Formula	System	Functional	Remark	X-ray absorption onset E_onset at the O K edge (0.25 Mb criterion) [eV]	O K-edge XAS centroid (528–548 eV) [eV]	Energy of the 1st of 2 peaks in the oxygen K-edge X-ray absorption spectrum [eV]	Energy of the 2nd of 2 maxima in the oxygen K-edge X-ray absorption spectrum [eV]
low-density amorphous InGaZnO₄ (4.75 g/cm³)	O atom (neighbours Ga at 1.80 Å (which has 4 O), Zn at 1.91 Å (4 O), In at 2.10 Å (5 O)), non-defective cell, melt-quench realization 2, spectrum broadened by 1 eV, photon energies calibrated using the experimental ZnO peak	LAK with a full core hole on r2SCAN geometries	such values missed their lab check; a learned potential made the glass	531.82	538.64	533.8	544.9